Simulation summary

At the GGA-PBEsol level, PbMn2Cl6 in P-31m (-1% uniaxial strain along [0001]) shows a largest spin moment on one atom of 4.400 μB, a magnetocrystalline anisotropy (positive for an easy axis) of -0.040 meV/atom, a magnetocrystalline anisotropy per volume (positive for an easy axis) of -0.257 MJ/m³, an orbital moment of the most magnetic element of 0.005 μB, an energy relative to the unstrained cell of 0.255 meV/atom and a uniaxial stress, positive in tension of -0.268 GPa. At the EAM (force field) level, tetragonal Ti₂Cu₃ in I4/mmm, no. 139 (+1% isotropic strain within the (001) plane) shows an energy relative to the unstrained cell of 0.406 meV/atom and a mean in-plane stress, positive in tension of 0.517 GPa. According to PBEsol+DMFT, tetragonal LaCr₂Si₂ in I4/mmm, no. 139 ([110] axis strained uniaxially by -0.8%) has a largest lasting moment of a d shell in the paramagnet of 2.281 μB and a largest instantaneous moment of a d shell of 2.934 μB. At the MACE-MPA-0 (machine-learned potential) level, rhombohedral TbAgS₂ in R-3m, no. 166 shows an energy of formation of -1.29 eV per atom. According to GGA-PBEsol, monoclinic ordered Cd₀.₄Hg₀.₄Zn₀.₂Se₀.₆S₀.₄ in Cm, no. 8 has a volume of 25.7 Å³ per atom. According to r²SCAN, tetragonal Ni₃Sn₂Sb in P4/mmm, no. 123 has a reflectance at 589 nm of 59.66 %, an extinction coefficient at 589 nm of 3.710, a refractive index at 193 nm of 0.921 and an extinction coefficient at 193 nm of 2.830. At the PET-OMat-S (machine-learned potential) level, Cu2CdPbTe4 in I-42m shows a volume of 31.9 Å³ per atom. According to SevenNet-l3i5 (machine-learned potential), hexagonal Zr₆IrSe₂ in P-62m, no. 189 has a bulk modulus of 121 GPa. At the GGA-PBEsol level, Pb3Sn2HgSe6 in C2/m shows an elastic Debye temperature of 177.9 K. At the HSE level, tetragonal ordered In₀.₆Ga₀.₄As₀.₆Sb₀.₄ in I-4m2, no. 119 shows a calculated smallest direct gap of 0.273 eV. At the mTASK level, hexagonal dirubidium hexafluoromanganate (magnetic ordering: ferromagnetic) shows a net moment of 0.33 μB per atom. At the PET-MAD-S 1.6 (machine-learned potential) level, rhombohedral MgSn₂P₂ in R-3m, no. 166 shows a bulk modulus of 43 GPa.